Computed values

WRu2Ni in P4/mmm (+2% uniaxial strain along [001], other dimensions held) was studied in PBEsol, where its average DOS within approximately ±0.2 eV of the Fermi level equals 0.636 states/eV per atom, its mean carrier speed at the Fermi energy equals 4.309 10⁵ m/s, its energy relative to the unstrained structure equals 7.216 meV/atom and its uniaxial stress σ (positive in tension) equals 8.655 GPa.
Within optB88-vdW, LaTiAs in P4/nmm is found to have an average DOS within approximately ±0.2 eV of the Fermi level of 0.990 states/eV per atom.
Within LDA, BaAgI5Br in P1 (remark: doubtful: the average over energy may be far from the value at the Fermi level itself, and can even change the other way) is found to have an average DOS within approximately ±0.2 eV of the Fermi level of 0.526 states/eV per atom.
Within HSE06, Zr6AuAg in Pm-3 is found to have an average DOS within approximately ±0.2 eV of the Fermi level of 0.754 states/eV per atom.
Within r2SCAN+rVV10, NiAu4In in P4/mmm (on the lattice of NiAu4Ag) is found to have an average DOS within approximately ±0.2 eV of the Fermi level of 0.431 states/eV per atom.
Within r2SCAN+D3(BJ), YVOSe2 in C2/m is found to have an average DOS within approximately ±0.2 eV of the Fermi level of 0.096 states/eV per atom, a spin polarization near the Fermi level of 79.41 % and a largest on-site spin moment of 1.927 μ_B.
Within r2SCAN, C15 TaCr2 is found to have an average DOS within approximately ±0.2 eV of the Fermi level of 0.864 states/eV per atom, a Voigt–Reuss–Hill shear modulus of 78.50 GPa, a Hill-averaged Young's modulus of 214.2 GPa, a C11 of 346.7 GPa, a C12 of 222.0 GPa and a C44 of 91.59 GPa.
Zr3Pt2LiZn3 in P-62m (on the lattice of Zr3Pt2PdZn3) was studied in r2SCAN, where its average DOS within approximately ±0.2 eV of the Fermi level equals 0.524 states/eV per atom.